Simulation summary

Crystal; Symmetry; System; Theory; Remark; Result; experimental value
Na4CuP2; R-3m; -; r2SCAN meta-GGA; -; "density 2.177 g/cm³; mean distance to the nearest neighbour 2.587 Å; lattice constant a 4.849 Å; lattice constant c 24.44 Å; mean distance from the Cu site to its 2 nearest neighbours 2.134 Å"; -
Rb3KCu2Sb2; Pm; -; HSE06 hybrid DFT; -; "density 3.870 g/cm³; mean distance to the nearest neighbour 3.086 Å; lattice constant a 6.622 Å; lattice constant b 6.504 Å; lattice constant c 6.966 Å; β of the conventional cell 107.7 °"; -
Os2BC; P-6m2; -; GGA-PBEsol; -; "density 16.50 g/cm³; mean distance to the nearest neighbour 2.165 Å; lattice constant a 2.902 Å; lattice constant c 22.26 Å; mean distance from the Os site to its 6 nearest neighbours 2.178 Å"; -
TiRhAgSn; F-43m; -; r2SCAN meta-GGA; -; "density 9.354 g/cm³; mean distance to the nearest neighbour 2.792 Å; lattice constant a 6.447 Å; mean distance from the Ag site to its 8 nearest neighbours 2.792 Å"; -
Hf2NbSe3Te3; P3m1; -; r2SCAN+rVV10; -; "density 7.391 g/cm³; mean distance to the nearest neighbour 2.739 Å; lattice constant a 3.756 Å; lattice constant c 19.66 Å; mean distance from the Nb site to its 6 nearest neighbours 2.735 Å"; -
MnFeCo2Pb2; Pmc21; -; GGA-PBEsol; -; "density 11.72 g/cm³; mean distance to the nearest neighbour 2.499 Å; lattice constant a 4.345 Å; lattice constant b 7.720 Å; lattice constant c 5.433 Å; mean distance from the Pb site to its 9 nearest neighbours 2.743 Å"; -
Cd5BeS5Se; Cm; -; r2SCAN meta-GGA; -; "density 4.697 g/cm³; mean distance to the nearest neighbour 2.413 Å; lattice constant a 15.12 Å; lattice constant b 4.028 Å; lattice constant c 9.751 Å; β of the conventional cell 105.2 °"; -
MnZn3S2Te2; R-3m; -; r2SCAN meta-GGA; -; "density 5.887 g/cm³; mean distance to the nearest neighbour 2.687 Å; lattice constant a 3.831 Å; lattice constant c 37.97 Å; mean distance from the Zn site to its 6 nearest neighbours 2.748 Å"; -
AgCrF5; Immm; spins alternating (110) planes; GGA-PBEsol; -; "density 4.183 g/cm³; mean distance to the nearest neighbour 1.892 Å"; -
rutile copper difluoride; P42/mnm; -; r2SCAN meta-GGA; not the ground state; "density 5.043 g/cm³; mean distance to the nearest neighbour 1.876 Å; lattice constant a 4.514 Å; lattice constant c 3.282 Å; mean distance from the Cu site to its 6 nearest neighbours 2.028 Å"; CuF2 (P21/c): density = 4.85 g/cm³
ReVS4; R3m; -; rev-vdW-DF2; -; "density 6.076 g/cm³; mean distance to the nearest neighbour 2.373 Å; lattice constant a 3.187 Å; lattice constant c 34.06 Å; mean distance from the Re site to its 6 nearest neighbours 2.398 Å"; -
VSnTeS2Se; Cm; -; r2SCAN+rVV10; -; "density 5.118 g/cm³; mean distance to the nearest neighbour 2.493 Å; lattice constant a 11.88 Å; lattice constant b 7.294 Å; lattice constant c 8.861 Å; β of the conventional cell 131.9 °"; -
ordered Cs1.5Na1.5P; P3m1; -; HSE06 hybrid DFT; -; "density 2.845 g/cm³; mean distance to the nearest neighbour 3.164 Å; lattice constant a 5.059 Å; mean distance from the P site to its first shell of neighbours 3.242 Å"; -
Li5BiO5; C2/m; -; r2SCAN meta-GGA; -; "density 4.655 g/cm³; mean distance to the nearest neighbour 1.980 Å; lattice constant a 9.800 Å; lattice constant b 4.200 Å; lattice constant c 5.943 Å; β of the conventional cell 109.3 °"; -
ErP; P63/mmc; -; GGA-PBEsol; -; "density 7.382 g/cm³; mean distance to the nearest neighbour 2.819 Å; lattice constant a 3.871 Å; lattice constant c 6.873 Å; mean distance from the Er site to its 8 nearest neighbours 2.973 Å"; ErP (Fm-3m): density = 7.472 g/cm³ (X-ray)
AgCNTe; Pnnm; -; r2SCAN meta-GGA; -; "density 4.215 g/cm³; mean distance to the nearest neighbour 1.650 Å; lattice constant a 7.672 Å; lattice constant b 11.53 Å; lattice constant c 4.658 Å; mean distance from the Te site to its first shell of neighbours 2.035 Å"; -
Hg6Se5Te; P-3m1; -; r2SCAN meta-GGA; -; "density 9.742 g/cm³; mean distance to the nearest neighbour 2.876 Å; lattice constant a 4.096 Å; lattice constant c 20.25 Å; mean distance from the Hg site to its 6 nearest neighbours 2.906 Å"; -
VSn2S2Se4; C2/m; -; r2SCAN+rVV10; -; "density 5.212 g/cm³; mean distance to the nearest neighbour 2.556 Å; lattice constant a 13.65 Å; lattice constant b 3.630 Å; lattice constant c 8.894 Å; β of the conventional cell 104.9 °"; -
UIr6Ge6; P6/mmm; -; GGA-PBEsol; not the ground state; "density 14.71 g/cm³; mean distance to the nearest neighbour 2.538 Å; lattice constant a 5.480 Å; lattice constant c 7.929 Å; mean distance from the Ir site to its 10 nearest neighbours 2.678 Å"; -
MgZn2Cl6; C2/m; -; r2SCAN+rVV10; -; "density 3.181 g/cm³; mean distance to the nearest neighbour 2.459 Å; lattice constant a 15.53 Å; lattice constant b 3.564 Å; lattice constant c 7.131 Å; β of the conventional cell 103.3 °"; -
HfFeRhIn; F-43m; -; r2SCAN meta-GGA; -; "density 11.93 g/cm³; mean distance to the nearest neighbour 2.734 Å; lattice constant a 6.314 Å; mean distance from the In site to its 8 nearest neighbours 2.734 Å"; -
V2WFe; Fm-3m; -; r2SCAN meta-GGA; -; "density 10.91 g/cm³; mean distance to the nearest neighbour 2.565 Å; lattice constant a 5.924 Å; mean distance from the W site to its 8 nearest neighbours 2.565 Å"; -
HfTi5Sn2O; Cm; -; r2SCAN meta-GGA; -; "density 7.452 g/cm³; mean distance to the nearest neighbour 2.304 Å; lattice constant a 10.52 Å; lattice constant b 5.901 Å; lattice constant c 4.818 Å; β of the conventional cell 90.09 °"; -
MoCu3S4; P-43m; -; r2SCAN meta-GGA; -; "density 4.251 g/cm³; mean distance to the nearest neighbour 2.302 Å; lattice constant a 5.452 Å; mean distance from the S site to its 4 nearest neighbours 2.322 Å"; -